DFT results

At the hybrid DFT (HSE06) level, Ga on Zr's site next to N on O's site in monoclinic ZrO2 (P21/c) (charge +3, spin 1/2, on the O site with 3 Zr at a mean 2.09 Å, about C1 symmetry, nucleus: Zr with 7 O at 2.03 to 2.43 Å, 3.44 Å from the atom with the most spin) (remark: the isotropic part is numerically unsure by about 3 MHz; the isotropic part lacks core polarization) shows an isotropic hyperfine parameter a for zirconium-91 of -4.05 MHz.
According to hybrid DFT (HSE06), Sr on Hf's site next to interstitial H in HfZrO4 (Pc) (polar orthorhombic phase, Hf and Zr in alternate (001) planes, charge 0, spin 1/2, about C1 symmetry, nucleus: Zr with 7 O at 2.02 to 2.31 Å, 2.1 Å from the atom with the most spin) (remark: this charge is never the stable one; the isotropic part is numerically unsure by about 3 MHz; the isotropic part lacks core polarization) has an isotropic hyperfine parameter a for zirconium-91 of 15.6 MHz.